Calculated properties

ordered Mg0.4Zn0.6O in #119
functional: PBEsol
remark: without LO-TO splitting
maximum zone-center phonon frequency (no LO-TO splitting): 610 cm⁻¹

NbCoNiAl in F-43m, +2% uniaxial strain along [111]
functional: PBEsol
remark: without LO-TO splitting
maximum zone-center phonon frequency (no LO-TO splitting): 334 cm⁻¹

YCuOSe in #129, under an applied pressure of 5 GPa
functional: GLLB-SC
calculated Eg: 3.17 eV
experimental value: YCuOSe (tetragonal, P4/nmm) at ambient pressure: optical gap = 2.58 eV (powder, direct, diffuse reflection)

BaNiZnCl6 in #149
functional: PBEsol
compression modulus: 39 GPa

PdTe5 in #10
functional: BEEF-vdW
D(E) averaged from about 0.2 eV below to about 0.2 eV above EF: 0.451 states/eV per atom

HgMg3S3Se in #160
functional: PBEsol+D3(BJ)
harmonic average of the effective mass of holes over crystal directions: 0.392 m_0

Zr6CB5 in #123
functional: HISS
calculated Eg: 0.00 eV

MgHgZn2Te4 in #156, -3% (0001) biaxial strain
functional: r²SCAN
volume per atom: 30.3 Å3/atom

SrZrSi2O7 in #5
functional: PBEsol
electron effective mass m*: 2.34 m_0

cubic perovskite CsMgCl3
functional: PBEsol
frequency of the lowest Γ-point optical mode (negative values denote imaginary frequencies): 81.12 cm⁻¹
ε∞ (isotropic average): 3.097
long-wavelength index of refraction (isotropic average): 1.760
ne − no: 0.000

Be2Mg2SeTe3 in #115, fixed Be2Mg2STe3 cell
functional: r²SCAN
frequency of the lowest Γ-point optical mode (negative values denote imaginary frequencies): 34.62 cm⁻¹

ordered GeS0.5Se0.5 in #141
functional: r²SCAN
remark: without LO-TO splitting
maximum zone-center phonon frequency (no LO-TO splitting): 189 cm⁻¹